{"compound": "Au2In3Sn", "space_group": "R3m, no. 160", "system": "(11-20)-oriented surface, 9.3 Å film", "method": "PBEsol", "theoretical energy band gap [eV]": 0.00}
{"compound": "ordered Mg0.5Zn0.5O", "space_group": "P3m1, no. 156", "system": "(11-20)-oriented surface, 9.8 Å film", "method": "HSE06@PBE", "theoretical energy band gap [eV]": 3.86, "measured": "Mg0.5Zn0.5O (alloy): band gap = 4.5 eV (film, metastable solid solution)"}
{"compound": "ordered In0.5Al0.5Sb", "space_group": "P3m1, no. 156", "system": "(11-20)-oriented surface, 4.5 Å film", "method": "r²SCAN", "theoretical energy band gap [eV]": 1.71}
{"compound": "HfZrO4", "space_group": "Pc", "system": "(010) surface, 15.7 Å film", "method": "PBE0@PBE", "theoretical energy band gap [eV]": 6.36}
{"compound": "D023 hafnium trialuminide", "system": "(1 0 0)-oriented surface, 7.9 Å film", "method": "PBE", "theoretical energy band gap [eV]": 0.00, "measured": "bulk HfAl3 (I4/mmm): band gap = 0 eV (metallic, no gap)"}
{"compound": "GST-124", "space_group": "R3m, no. 160", "system": "nanosheet, 1 layer", "method": "HSE06", "theoretical energy band gap [eV]": 0.60}
{"compound": "Ga2AlP3", "space_group": "Imm2", "system": "(100) surface, 7.7 Å film", "method": "RPBE+D3", "theoretical energy band gap [eV]": 1.40}
{"compound": "K4Ag2SbAs", "space_group": "Amm2, no. 38", "method": "HSE06", "theoretical energy band gap [eV]": 1.73}